Nb_Ga in chalcopyrite copper gallium diselenide (1 in 10) was studied in r2SCAN, where its total spin moment ms of the cell equals 2 μB and its largest on-site spin moment equals 1.321 μB.
Within PET-OMat-S (machine-learned potential), the (110) surface of Mn3Co5Ni2 in P4/mmm (6.9 Å film) (remark: not the ground state) is found to have a specific surface energy of 2.28 J m-2.
Ba2La2CoTe2O12 in R-3, no. 148 was studied in PBEsol (remark: doubtful: the gap is so narrow that the bands may be inverted), where its me* equals 4.31 m_0.
A neutral Pd-on-Au antisite (site 1 of 2) in MnPd12Au3 in P4/mmm (32-atom cell) was studied in r2SCAN, where its density of electronic states g(E) within roughly 0.4 eV on either side of the Fermi level equals 1.065 states/eV per atom and its largest on-site spin moment equals 4.271 μB.